Calculated properties

1. Fe₂CoRh₆ (space group Fmmm): r2SCAN + spin-orbit coupling Fe orbital magnetic moment (spin quantization axis along b) 0.058 μB, m_orb(Fe) for M ∥ a 0.064 μB, m_orb(Co) for M ∥ a 0.097 μB
2. ordered Bi₂Te₁.₅Se₁.₅ (space group R3m), free carriers (electrons): r2SCAN + spin-orbit coupling (remark: The undoped crystal's own electrons and holes change the coefficient by 10 μV/K or more up to 10¹⁹ per cm³ at 300 K, up to 10¹⁹ at 600 K and up to 10²⁰ at 900 K, and the second set's often at heavier doping and lower temperature too. Those values, of which some even have their sign reversed, hang on the gap, and on giving electrons and holes the same relaxation time. r2SCAN usually makes a gap too narrow. HSE06 gives these bands a gap of 0.17 eV) S at carrier concentration 1e+18 cm⁻³ and T = 600 K 21 μV/K, S at carrier concentration 1e+19 cm⁻³ and T = 600 K -49 μV/K
3. Ti₃Rh₂IrGa₃ (space group P6̄2m): r2SCAN iridium electric field gradient (Vzz) 11.5 ×10²¹ V/m², Ir-site field-gradient asymmetry parameter 0.04, magnitude of CQ(Ir) 228 MHz, highest ν_NQR(Ir) 114 MHz
4. In₆WO₁₂ (space group R3̄), Nb_{W}, under the most favorable growth conditions for the defect: r2SCAN with HSE06 band edges defect formation energy of the -1 charge state for EF at the valence band edge 3.20 eV
5. a-Ga₀.₉Si₀.₁O₁.₁₃N₀.₂₈–GaN interface: r2SCAN (remark: a learned potential made the glass) relative permittivity of the insulating film at optical frequencies 3.586
6. Hf₃SiO₈ (space group I4̄2m), Nb_{Hf}, Wyck. 4d, x/a = 0, y/b = 0.5, z/c = 0.25: r2SCAN with HSE06 band edges ZPL (h⁺ capture at q = 0) 4.05 eV, E_rel (h⁺ capture at q = 0) 0.91 eV, average phonon energy for hole capture in charge state 0 82 meV, lower bound to the Huang-Rhys S factor for hole capture at a centre in charge state 0 11.1, ΔEb (classical, nonradiative hole capture, q = 0) 2.71 eV, emission peak energy for radiative hole capture in charge state 0 3.14 eV
7. AgSn₂As₃ (space group Cc): r2SCAN+rVV10 RMS atomic displacement (Ag, a axis, 298 K) 0.150 angstrom, b-axis RMS displacement of Ag at 298 K 0.154 angstrom, rms displacement of Ag along c at 298 K 0.153 angstrom, RMS atomic displacement (Sn, a axis, 298 K) 0.113 angstrom, b-axis RMS displacement of Sn at 298 K 0.112 angstrom, rms displacement of Sn along c at 298 K 0.111 angstrom
8. Nb₉O₂₁(PO₄) (space group I4̄), Mn_{Nb}, at (0.11, 0.22, -0.01), Wyckoff 8g, synthesis conditions most conducive to this defect: r2SCAN with HSE06 band edges (remark: further charges may be stable; By its imaginary polar vibration the perfect crystal would distort at 0 K, and these numbers are for the undistorted form) defect formation energy of the +2 charge state for EF at the valence band edge 0.67 eV, defect formation energy of the +1 charge state for EF at the valence band edge 1.59 eV, defect formation energy of the 0 charge state for EF at the valence band edge 2.55 eV, defect formation energy of the -1 charge state for EF at the valence band edge 3.40 eV, defect formation energy of the -2 charge state for EF at the valence band edge 5.88 eV
9. wurtzite ZnO (space group P63mc), V on Zn's site, in the growth that favours it most: r2SCAN with HSE06 band edges (remark: further charges may be stable) defect formation energy E^f for a mid-gap Fermi level -1.01 eV
10. cubic boron arsenide (space group F4̄3m), Va_{As}: DD-RSH-CAM (-/0) defect level above the top of the valence band 0.70 eV, (-/0) defect level below the bottom of the conduction band 1.09 eV, (2-/-) defect level above the top of the valence band 1.12 eV, (2-/-) defect level below the bottom of the conduction band 0.68 eV
11. Ca₂FePt₂ (space group Immm): r2SCAN platinum electric field gradient (Vzz) -31.6 ×10²¹ V/m², Pt-site field-gradient asymmetry parameter 0.71
12. Ca3EuPt2Si6 (space group P6/mmm): r2SCAN magnitude of CQ(Eu) 2.18 MHz, highest ν_NQR(Eu) 0.653 MHz, platinum electric field gradient (Vzz) 51.7 ×10²¹ V/m², Pt-site field-gradient asymmetry parameter 0.00, Si-site field-gradient asymmetry parameter 0.01